First-principles data

Task: estimate the PBE result for N2OZr2 (P2_1/m, #11) (started as P-1).
Answer: D_calc 5.819 g/cm3, average nearest-neighbor distance 2.089 Å, lattice parameter along the a axis 4.322 Å, cell parameter along the b axis 3.477 Å, cell length c 8.750 Å and cell angle beta (conventional cell) 100.6 degrees

Q: What does PBE give for ordered K0.5Li0.5TaO3 (R3m, #160)?
A: The D_calc is 6.481 g/cm3, the average nearest-neighbor distance is 2.024 Å, the lattice parameter along the a axis is 5.634 Å, the cell length c is 14.09 Å and the mean K-site bond distance (CN = 6) is 2.791 Å.

Task: estimate the PBE result for NbO5W (Pmmm, #47).
Answer: D_calc 6.145 g/cm3, average nearest-neighbor distance 1.927 Å, lattice parameter along the a axis 3.848 Å, cell parameter along the b axis 3.882 Å, cell length c 12.90 Å and mean Nb-site bond distance (CN = 2) 1.912 Å

Task: estimate the PBE result for ordered Mg0.5Zn0.5Te (P3m1, #156).
Answer: D_calc 4.476 g/cm3, average nearest-neighbor distance 2.725 Å, lattice parameter along the a axis 4.471 Å, cell length c 14.78 Å and mean Te-site bond distance (CN = 4) 2.750 Å